Simulation summary

According to optB88-vdW//r2SCAN+rVV10, the reaction [C4H9S]* + AlMe2(OiPr) → Me* + [C4H9S]AlMe(OiPr) (AlMe2(OiPr) = isopropoxodimethylaluminium) at a full inhibitor layer of butanethiol (bound by BuSH → C4H9S* + ½ H2; 5.7 per nm²) on clean Ru(0001) surface (1.57 nm² surface unit cell) (remark: not checked against measurements) has an energy of the separated products relative to the separated reactants of 1.76 eV.

At the RPBE level, YNi4Si (Cmmm) (with the a axis shorter than b) (remark: not checked against measurements) shows a ballistic conductance per unit area across the (111) plane of 0.640 ×10¹⁵ S/m² and a mean ballistic G/A, averaged over all planes of 0.648 ×10¹⁵ S/m².

At the r2SCAN meta-GGA level, interstitial H in amorphous In-Ga-Zn oxide (In:Ga:Zn = 2:2:1) (charge +1, as a hydroxyl whose O is bonded to Ga at 1.83 Å, In at 2.16 Å, with the next O 1.61 Å from H) (remark: a learned potential made the glass; this method's wavenumbers just missed their lab check) shows an ω(O-H), harmonic stretch of 2922 cm⁻¹, an O-H bond length of 1.004 Å and a net Bader charge of H of 0.63 e.

At the HSE06-D3(BJ)//r2SCAN+rVV10 level, the etch step F2(g) → F (on a further Si) + F (on its neighbour Ge and a further Si), with the surface's Ge-Si parted (the first reaction of F2 near the Si-Ge dimer bond of (*Ge)2(*GeF)SiF; Ge in place of three of the site's Si neighbours) on Si(100)-(2×1), with one F on each dimer atom (1.18 nm² cell) (remark: not checked against measurements) shows an adsorption energy before reaction (negative if bound) of 0.01 eV and a reaction energy relative to the separated reactants of -5.52 eV.

According to rev-vdW-DF2//r2SCAN+rVV10, the reaction 1/2 I2(g) → I(surface) on initially bare NiSi(010) surface (Pnma, shortest axis b) at an adsorbed I coverage of 10.6 nm⁻² (surface unit cell of 1.13 nm²) (remark: not checked against measurements; a rebuilt layer, which a real surface needn't reach; the starting surface has a lower form) has a coverage-averaged reaction energy, 0 → this coverage of -1.01 eV and a mean energy of reaction for raising the coverage from 7.1 per nm² to this value of -0.16 eV.

According to ωB97X-D3(BJ), gaseous AlMe2(NEt2)⁺ (doublet, cation of: (diethylamido)dimethylaluminium) has a zero-point energy E_ZP of 5.705 eV.

At the one-shot HSE06 on r2SCAN+rVV10 orbitals and geometries level, a free-standing (110) film of 10 cation layers cut from zinc blende (F-43m) AlN (orientation referred to a 4.4 Å × 4.4 Å × 4.4 Å cell, 2×2 periodic cell, after adsorption of 3 H2O per 54 Å² on each face) (remark: this method missed its lab check; sensitive to the arrangement of H; the k-mesh can miss a band edge) shows a bulk-referenced ionization potential (average of the two surfaces) of 7.07 eV.

According to PBEsol on rescaled r2SCAN geometries, a freestanding 0.84-nm-thick (10-10)-oriented thin film of MoP (molybdenum phosphide) (P-6m2) (6 atomic layers thick, inequivalent surfaces, P termination on top, current in the [0001] direction at 300 K) (remark: not checked against measurements) has a G_ball/W (ΔE_F = -0.2 eV) of 8.75 G₀/nm, a G_ball/W (ΔE_F = -0.1 eV) of 9.83 G₀/nm, a G_ball/W (ΔE_F = +0.1 eV) of 7.35 G₀/nm and a G_ball/W (ΔE_F = +0.2 eV) of 5.92 G₀/nm.

According to rev-vdW-DF2, the (201) surface of RhSi (Pnma) (outer planes as cut: Rh/Rh/Si/Si at depths of 0.0/0.2/0.3/1.2 Å, axes: 5.6 × 3.1 × 6.4 Å) (remark: not checked against measurements) has an E_surf (at mid-range chemical potentials) of 2.68 J m-2, an E_surf (Si-poor limit) of 2.49 J m-2 and an E_surf (Si-rich limit) of 2.87 J m-2.

According to r2SCAN on HSE06 geometries, an O–vacancy defect pair (O(C)–Vac(Si)) in 3C-silicon carbide (3C polytype, charge +1, spin 3/2, about C3v symmetry, nucleus: Si with 4 C at 1.85 to 1.89 Å, 1.85 Å from the atom with the most spin, mean of 3 alike) (remark: a state with opposed spins is lower; not HSE06's ground state; the isotropic part lacks core polarization) has an A_iso(²⁹Si) of 11.2 MHz and an A_dip(²⁹Si) (A∥ = A_iso + 2A_dip) of 0.11 MHz.

According to LAK on r2SCAN geometries, an In atom (bonded to 6 O; 2.74 Å from the defect) at an O vacancy holding two H (charge +2; as one H on metal and a hydroxyl; the missing O was bonded to 4 In; nearest metals In at 2.0 Å, In at 2.1 Å, In at 2.4 Å, In at 2.6 Å and In at 3.5 Å) in amorphous In-Zn oxide (In:Zn = 1:1) (remark: such values missed their lab check, which had only other elements; a learned potential made the glass) has a QCC C_Q for In-115 of -247 MHz.

According to r2SCAN meta-GGA, a Zn atom (bonded to 5 O; 2.53 Å from the defect) at interstitial H (charge -1; as H on metal; nearest metals Ga at 1.6 Å, Zn at 1.8 Å, Zn at 2.5 Å, Ga at 2.6 Å and Zn at 2.7 Å) in a-InGaZnO4 cooled at a rate of 3 × 10¹² K/s (remark: not checked against measurements; a learned potential made the glass; usually not the lowest form at this charge; without the cell's charged background, about 0.2 eV higher per unit of positive charge; with the core hole its sign may differ) has an initial-state chemical shift of the Zn 1s binding energy from its mean in the defect-free film of -0.56 eV and an initial-state chemical shift of the Zn 1s XPS binding energy from the same atom's defect-free value of 0.06 eV.